Simulation summary

crystal  symmetry  method  result
orthorhombic FeCoAlSi  Pmmm  r²SCAN  partial DOS of Fe 3d states at EF per eV and Fe atom 0.21; partial DOS of Co 3d states at EF per eV and Co atom 0.16; partial DOS of Al 3p states at EF per eV and Al atom 0.044; partial DOS of Si 3p states at EF per eV and Si atom 0.050
monoclinic Ag2GeSbTe4  P2/m  r2SCAN+rVV10  partial DOS of Ag 4d states at EF per eV and Ag atom 0.078; partial DOS of Ge 4s states at EF per eV and Ge atom 0.18; partial DOS of Ge 4p states at EF per eV and Ge atom 0.071; partial DOS of Sb 5s states at EF per eV and Sb atom 0.12; partial DOS of Sb 5p states at EF per eV and Sb atom 0.091; partial DOS of Te 5s states at EF per eV and Te atom 0.009
AgPd2Rh3Se8  R3m  r²SCAN  partial DOS of Ag 4d states at EF per eV and Ag atom 0.20; partial DOS of Pd 4d states at EF per eV and Pd atom 0.63; partial DOS of Rh 4d states at EF per eV and Rh atom 0.57; partial DOS of Se 4p states at EF per eV and Se atom 0.63
orthorhombic MgHf3In4  Pmna  r²SCAN  partial DOS of Hf 5d states at EF per eV and Hf atom 0.97; partial DOS of In 5s states at EF per eV and In atom 0.024; partial DOS of In 5p states at EF per eV and In atom 0.16